compound	space group	system	theory	peak figure of merit with electrons at 600 K for the lattice scaled from 300 K
TlInS₂-III	-	temperature: 300	derived from AMSET without the carriers' screening of phonons (r2SCAN's bands fitted to HSE06's, with spin-orbit coupling), and from the phonons' Boltzmann equation (r2SCAN)	0.42
BaAgScTe₃	Cmcm	temperature: 300	derived from AMSET without the carriers' screening of phonons (r2SCAN's bands fitted to HSE06's, with spin-orbit coupling), and from the phonons' Boltzmann equation (r2SCAN)	0.36
SrPt₂As₂	Pbcn	temperature: 300	derived from AMSET without the carriers' screening of phonons (r2SCAN's bands fitted to HSE06's, with spin-orbit coupling), and from the phonons' Boltzmann equation (r2SCAN)	0.38
TaCu₃Po₄	P4̄3m	temperature: 300	derived from AMSET without the carriers' screening of phonons (r2SCAN's bands fitted to HSE06's, with spin-orbit coupling), and from the phonons' Boltzmann equation (r2SCAN)	1.32
Th₃P₄	I4̄3d	temperature: 600, bands: hse06, carriers: electrons, doping: 19	derived from AMSET without the carriers' screening of phonons (r2SCAN's bands fitted to HSE06's, with spin-orbit coupling), and from the phonons' Boltzmann equation (r2SCAN)	0.4
O1-NiO2	P-3m1	-	derived from AMSET without the carriers' screening of phonons (r2SCAN's bands fitted to HSE06's, with spin-orbit coupling), and from the phonons' Boltzmann equation (r2SCAN+U+rVV10)	0.020
HfSnSe3	Pnma	temperature: 300	derived from AMSET without the carriers' screening of phonons (r2SCAN's bands fitted to HSE06's, with spin-orbit coupling), and from the phonons' Boltzmann equation (r2SCAN+rVV10)	0.6
Li₅SrMgBi₃	R3m	temperature: 300	derived from AMSET without the carriers' screening of phonons (r2SCAN's bands fitted to HSE06's, with spin-orbit coupling), and from the phonons' Boltzmann equation (r2SCAN+rVV10)	1.10
Ce₂CdN₂Se₂	P4₂/nmc	-	derived from AMSET without the carriers' screening of phonons (r2SCAN's bands fitted to HSE06's, with spin-orbit coupling), and from the phonons' Boltzmann equation (r2SCAN)	0.030
Ag3InGa2Se6	I-4	-	derived from AMSET without the carriers' screening of phonons (r2SCAN's bands fitted to HSE06's, with spin-orbit coupling), and from the phonons' Boltzmann equation (r2SCAN+rVV10)	0.69
WRe₂Te₄	P1̄	temperature: 300	derived from AMSET without the carriers' screening of phonons (r2SCAN's bands fitted to HSE06's, with spin-orbit coupling), and from the phonons' Boltzmann equation (r2SCAN+rVV10)	0.56
GeAsSe	Pnna	-	derived from AMSET without the carriers' screening of phonons (r2SCAN's bands fitted to HSE06's, with spin-orbit coupling), and from the phonons' Boltzmann equation (r2SCAN+rVV10)	0.35
Sn₃TeSe₂	Pnma	temperature: 300	derived from AMSET without the carriers' screening of phonons (r2SCAN's bands fitted to HSE06's, with spin-orbit coupling), and from the phonons' Boltzmann equation (r2SCAN+rVV10)	1.53
KNaAl2Bi2Sb6	Pmn21	temperature: 300	derived from AMSET without the carriers' screening of phonons (r2SCAN's bands fitted to HSE06's, with spin-orbit coupling), and from the phonons' Boltzmann equation (r2SCAN+rVV10)	1.71
Ba4PdAs2	Cc	-	derived from AMSET without the carriers' screening of phonons (r2SCAN's bands fitted to HSE06's, with spin-orbit coupling), and from the phonons' Boltzmann equation (r2SCAN+rVV10)	0.53
OsW2Te4	P1	-	derived from AMSET without the carriers' screening of phonons (r2SCAN's bands fitted to HSE06's, with spin-orbit coupling), and from the phonons' Boltzmann equation (r2SCAN+rVV10)	0.44
HgS	C2/c	temperature: 300	derived from AMSET without the carriers' screening of phonons (r2SCAN's bands fitted to HSE06's, with spin-orbit coupling), and from the phonons' Boltzmann equation (r2SCAN+rVV10)	0.5
2H-BaNiO₃	-	temperature: 300	derived from AMSET without the carriers' screening of phonons (r2SCAN's bands fitted to HSE06's, with spin-orbit coupling), and from the phonons' Boltzmann equation (r2SCAN+U+rVV10)	0.030
emplectite BiCuS₂	-	-	derived from AMSET without the carriers' screening of phonons (r2SCAN's bands fitted to HSE06's, with spin-orbit coupling), and from the phonons' Boltzmann equation (r2SCAN+rVV10)	0.6
Si₂Te₃	P1	temperature: 300	derived from AMSET without the carriers' screening of phonons (r2SCAN's bands fitted to HSE06's, with spin-orbit coupling), and from the phonons' Boltzmann equation (r2SCAN+rVV10)	0.51
HgGa₄P₄Se	R3m	-	derived from AMSET without the carriers' screening of phonons (r2SCAN's bands fitted to HSE06's, with spin-orbit coupling), and from the phonons' Boltzmann equation (r2SCAN)	0.46
Ag₂HgSiTe₄	Pc	temperature: 600, bands: hse06, carriers: electrons, doping: 19	derived from AMSET without the carriers' screening of phonons (r2SCAN's bands fitted to HSE06's, with spin-orbit coupling), and from the phonons' Boltzmann equation (r2SCAN)	0.72
LiAg₃Ni₂O₆	C2/m	temperature: 300	derived from AMSET without the carriers' screening of phonons (r2SCAN's bands fitted to HSE06's, with spin-orbit coupling), and from the phonons' Boltzmann equation (r2SCAN+U)	0.13
KTlIn₂TeSe₃	C2	temperature: 600, bands: hse06, carriers: electrons, doping: 19	derived from AMSET without the carriers' screening of phonons (r2SCAN's bands fitted to HSE06's, with spin-orbit coupling), and from the phonons' Boltzmann equation (r2SCAN+rVV10)	0.96